DFT results

Crystal	Space group	Functional	Result
RbGe₂N₃	No. 36	DFT (r2SCAN)	formation energy -0.18 eV per atom
Rb3K3SrI8	R-3m	r2SCAN+rVV10	electron mass (in the ab plane) 0.36 m_e; electron mass (along c) 0.35 m_e